Simulation summary

Ga4AlSb5 (Cm)
functional: DFT (PBEsol)
unit-cell edge length a: 7.499 Å
lattice parameter b: 4.333 Å
unit-cell edge length c: 17.83 Å